With DFT-r2SCAN, we obtain for the NaSm<sub>3</sub>SiS<sub>7</sub>(10-10) surface [P6<sub>3</sub>, no. 173] (outermost layer S, subsurface S and Sm, from the bulk band edges) (remark: 4f levels left out) an electron affinity of 3.8 eV. Calculations on a (21-32) slab of strontium calcium oxide (Sr<sub>2</sub>CaO<sub>3</sub>) [P-3m1, no. 164] (outermost layer Sr<sub>2</sub>CaO<sub>3</sub>, subsurface Sr<sub>2</sub>CaO<sub>3</sub>, from the bulk band edges) with DFT-HSE06 yield an electron affinity of -0.2 eV. With DFT-r2SCAN, we obtain for the NaCu(SO<sub>4</sub>)F(100) surface [C2/c, no. 15] (outermost layer O, subsurface O and NaCuSF, from the bulk band edges) an electron affinity of 5.6 eV. With DFT-HSE06, we obtain for a (100) slab of strontium tungsten oxide (Sr<sub>2</sub>WO<sub>5</sub>) [Pnma, no. 62] (outermost layer a half-occupied layer of O, subsurface Sr, from the bulk band edges) an electron affinity of 1.8 eV. With DFT-r2SCAN, we obtain for the iron trialuminide(101) surface [P4<sub>2</sub>/mnm, no. 136] (outermost layer Al, subsurface Al and Al, from the bulk band edges) an electron affinity of 3.8 eV. Calculations on the (110) surface of CdSiAsP [I212121] (ending in As over CdSi, from the bulk band edges) with DFT-r2SCAN yield an electron affinity of 3.9 eV. With r2SCAN+rVV10, we obtain for the GeSbTe<sub>3</sub>(10-14) surface [R-3, no. 148] (outermost layer Te, subsurface Te, Sb and Ge, from the bulk band edges) an electron affinity of 4.5 eV. Calculations on the calcium molybdate(110) surface [C2/m, no. 12] (outermost layer O, subsurface O and Ca, from the bulk band edges) with DFT-r2SCAN yield an electron affinity of 2.6 eV. Calculations on the yttrium disilicate(103) surface [P2<sub>1</sub>/m, no. 11] (outermost layer SiO<sub>2</sub>, subsurface Y<sub>2</sub>O<sub>3</sub>, from the bulk band edges) with DFT-HSE06 yield an electron affinity of 0.4 eV. With DFT-HSE06, we obtain for the (10-11) surface of 4H-Ge [P63/mmc] (ending in Ge over Ge and Ge, from the bulk band edges) an electron affinity of 4.0 eV. Measurements on Ge (diamond structure, Fd-3m) find an electron affinity of 4 eV (298 K). With DFT-HSE06, we obtain for the Bi<sub>2</sub>SeS<sub>2</sub>(101) surface [Immm, no. 71] (outermost layer Bi, subsurface S, from the bulk band edges) an electron affinity of 3.8 eV. With DFT-HSE06, we obtain for the lithium tetrachlorogallate(100) surface [P2<sub>1</sub>/c, no. 14] (outermost layer Cl, subsurface GaCl, from the bulk band edges) an electron affinity of 3.4 eV. Calculations on the molybdenum disulfide(0001) surface [P6<sub>3</sub>/mmc, no. 194] (outermost layer S, subsurface Mo, from the bulk band edges) with DFT-HSE06 yield an electron affinity of 4.2 eV. As measured, MoS2 (P63/mmc) has an electron affinity of 4 eV. With DFT-HSE06, we obtain for the MgGa<sub>2</sub>SiAs<sub>4</sub>(110) surface [I-42m, no. 121] (outermost layer As, subsurface 2 Ga, from the bulk band edges) an electron affinity of 4.1 eV. Calculations on the AgGaSeS(11-1) surface [Cc, no. 9] (outermost layer S, subsurface Ga, from the bulk band edges) with DFT-HSE06 yield an electron affinity of 4.6 eV. With DFT-HSE06, we obtain for the (111) surface of C8H4N4O2Pb [C2221] (ending in H over N, from the bulk band edges) an electron affinity of 2.7 eV. Calculations on the C<sub>14</sub>H<sub>14</sub>MnN<sub>10</sub>(100) surface [P2<sub>1</sub>/c, no. 14] (outermost layer H (out of HN), subsurface C, N, H, C, C, H, H, C, C, H, C, C, H, H, N, N, H, H, C, C, H, C, C, H, H, C, C, H, N, C, N, N, HN and Mn, from the bulk band edges) with DFT-HSE06 yield an electron affinity of 3.4 eV. With r2SCAN+rVV10, we obtain for the Cd<sub>2</sub>Zn<sub>2</sub>TeSe<sub>3</sub>(11-1) surface [C2, no. 5] (outermost layer Se, subsurface CdZn, from the bulk band edges) an electron affinity of 4.5 eV. With DFT-HSE06, we obtain for the Na<sub>2</sub>Ir(OH)<sub>6</sub>(001) surface [P-1, no. 2] (outermost layer OH, subsurface Na, from the bulk band edges) an electron affinity of 2.2 eV. With DFT-HSE06, we obtain for the (101) surface of HoCuS2 [Pnma] (ending in S over Cu, from the bulk band edges) (remark: 4f levels left out) an electron affinity of 3.5 eV. Calculations on the (101) surface of In2TiO5 [Pnma] (ending in TiO2 over InO, from the bulk band edges) with DFT-r2SCAN yield an electron affinity of 4.3 eV. Calculations on the (011) surface of KCuZrSe3 [Cmcm] (ending in Cu over 2 Se, from the bulk band edges) with DFT-HSE06 yield an electron affinity of 4.2 eV. Calculations on the thallium tetrafluoroborate(101) surface [Pnma, no. 62] (outermost layer Tl, subsurface 2 F, from the bulk band edges) with DFT-HSE06 yield an electron affinity of 1.1 eV. With r2SCAN+rVV10, we obtain for a (001) slab of lead selenide (PbSe<sub>3</sub>) [P2<sub>1</sub>/m, no. 11] (outermost layer Se, subsurface Se and Se, from the bulk band edges) an electron affinity of 4.5 eV.